Computed values

- Ru(0001) surface reaction step RuCl2(CO)3(s) + Si(CH3)3(s) → RuCl(CO)3(s) + SiCl(CH3)3(s), with (s) denoting an adsorbed surface species: harmonic transition-state theory on optB88-vdW//rev-vdW-DF2 (remark: the same calculation in rev-vdW-DF2 missed its lab check on barriers; an earlier saddle may be higher) log₁₀(k1/s⁻¹), forward step, per site with θ = 1 for each adsorbed reactant, T = 200 °C -2.9, log₁₀(k1/s⁻¹), forward step, per site with θ = 1 for each adsorbed reactant, T = 300 °C -0.3, log₁₀(k1/s⁻¹), forward step, per site with θ = 1 for each adsorbed reactant, T = 400 °C 1.6, log10 of the reverse rate coefficient in s⁻¹ per surface site at 300 °C, for unit coverages of the reacting species 1.7
- Al(CH3)3(a) → Al(CH3)2(a) + CH3(a) on chlorine-precovered rhodium (111) at 6.0 Cl nm⁻², 1.01 nm² cell: harmonic transition-state theory on RPBE//rev-vdW-DF2 (remark: the layer rearranges into a higher form than its reference, and a lower one may exist; may be too fast, as any rise to the separated fragments isn't counted; the reactant is unbound in this method, so this means little) log10(k1/s⁻¹), forward step, T = 200 °C 12.4, log10(k1/s⁻¹), forward step, T = 300 °C 12.4, log10(k1/s⁻¹), forward step, T = 400 °C 12.4